Computed values

- bcc In(110) surface, 7.9 Å film: DFT-r2SCAN surface formation energy 0.31 J/m² [observed: In (I4/mmm): mean surface energy 0.63 J/m² (generally measured just below the melting point)]
- PtTe (R3̄m), 2D form, 2 layers: r²SCAN+rVV10 DOS near E_F (about ±0.2 eV) 0.441 states/eV per atom
- pyrite-type SnO₂ (Pa3̄): DFT-PBEsol enthalpy of formation -1.67 eV per atom [observed: SnO2 (tetragonal, P42/mnm): formation enthalpy -580.7 kJ/mol (298 K)]
- VSi₂, thin film exposing the (0001) face, about 8 Å thick: DFT (LDA) (remark: doubtful) E_vac − E_F 4.38 eV
- Sr₂TiRuO₆ (P4/mmm), H substituting for O (next to 2 Ru), 1 in 24: DFT-r2SCAN substitution energy 3.24 eV
- lacunar spinel GaNb₄Se₈, neutral Ga-on-Nb antisite, 26-atom cell: WC DOS near E_F (about ±0.4 eV) 0.454 states/eV per atom
- Sc₂O₃ (R3m): DFT-HSE06 computed E_g 4.65 eV [observed: Sc2O3 (cubic, Ia-3): band gap 6.0 eV]
- Fe3CoB2 (Fmm2), (110) surface, 3.6 Å film: DFT (LDA) DOS near E_F (about ±0.2 eV) 0.968 states/eV per atom, spin polarisation of the electronic states near the Fermi level -49.04 %, highest spin moment of any atom 2.393 μ_B
- GaSe (C2/m), 2D form, 3 layers: r²SCAN+D3(BJ) conduction band minimum below the vacuum level 3.75 eV [observed: GaSe (phase not stated): electron affinity 3.35 eV]
- Bi2Sb2STe5 (Cm), Sn substituting for Sb (site 1 of 2), 1 in 6: r²SCAN+D3(BJ) unit-cell parameter a 7.392 angstrom, b-axis length 4.264 angstrom, unit cell dimension c 20.50 angstrom, average distance from the dopant site to its 6 nearest neighbors 3.084 angstrom, relative change in volume per atom -0.325 %
- SnSi₂CGe₂(010) surface (Imm2), 3.9 Å film: PBEsol+D3(BJ) computed E_g 0.00 eV
- Sb₂SSeTe (Pm), 2D form, 1 layer: PBEsol+D3(BJ) (remark: doubtful) conduction band minimum below the vacuum level 4.40 eV
- HfSiC₂ (P6₃mc): PET-OMat-S (machine-learned potential) B_0 157 GPa
- HfZr₂TiN₄ (R3m), neutral Ti vacancy, 32-atom cell: DFT-PBEsol average outward displacement of the defect's nearest neighbors 0.098 angstrom, maximum host-atom displacement 0.103 angstrom
- SiGeC₂(100) surface (P4̄m2), 4.7 Å film, hydrogen-capped: DFT (LDA) valence band maximum below the vacuum level 5.05 eV
- B-Ta₂O₅(001) surface, 13.4 Å film: DFT-PBEsol conduction band minimum below the vacuum level 5.76 eV [observed: Ta2O5 (phase not stated): electron affinity 3.2 eV]